Calculated properties

| compound | space group | system | theory | remark | result |
|---|---|---|---|---|---|
| rhombohedral Fe2O3 | R-3c | ruthenium replacing iron (Ru(Fe)), 1 in 16 | r²SCAN | - | average DOS within approximately ±0.4 eV of the Fermi level 0.309 states/eV per atom; spin polarization P close to the Fermi level -82.13 %; total spin moment m_s of the cell 52 Bohr magnetons; largest local spin magnetic moment μ_spin 3.932 Bohr magnetons |
| (100) orthorhombic In2Te surface | Cmcm | 6.5 Å film | LDA | doubtful: it includes the strain energy of another functional's geometry | surface energy 0.37 J/m2 |
| monoclinic Cu8Pt3 | C2/m | - | r²SCAN | - | average DOS within approximately ±0.4 eV of the Fermi level 0.341 states/eV per atom |
| (010) monoclinic Ag2MgSiSSe3 surface | Cm | 4.1 Å film | PBEsol | - | conduction band minimum below the vacuum level 3.45 eV |
| tetragonal InPtMg | I4mm | - | PET-OMat-S (machine-learned potential) | - | ΔH_f -0.53 eV per atom |
| tetragonal Mo8V | I4/mmm | - | SevenNet-0 (machine-learned potential) | - | C44 3.71 GPa; Hill-averaged Poisson ratio 0.470; longitudinal sound speed in the polycrystalline material 5.242 km s⁻¹; polycrystalline transverse sound velocity 1.254 km s⁻¹; Debye temperature Θ_D from the average sound velocity 170.6 K |
| monoclinic ordered ScSbSe1.5Te1.5 | Cm | freestanding sheet, 2 layers | rev-vdW-DF2 | doubtful | conduction band minimum below the vacuum level 4.24 eV |
| Ca2La2Ag8Si7Ge | Cm | middle pair | HISS | - | average DOS within approximately ±0.4 eV of the Fermi level 0.218 states/eV per atom |
| (001) cubic Zn2Zr3O surface | P4132 | 3.6 Å film | LDA | - | work function Φ 3.65 eV |
| monoclinic BaSiP2O8 | C2/m | germanium replacing silicon (Ge(Si)), 1 in 4 | vdW-DF2 | doubtful: it includes the strain energy of another functional's geometry | substitutional energy 3.91 eV |
| monoclinic InClBr2 | C2 | freestanding sheet, 3 layers | PET-OMAD-S+D3(BJ) (machine-learned potential) | - | energy of cleavage 0.29 J/m2 |
| cubic Mn2W | Fd-3m | - | optB86b-vdW | - | average DOS within approximately ±0.4 eV of the Fermi level 1.306 states/eV per atom |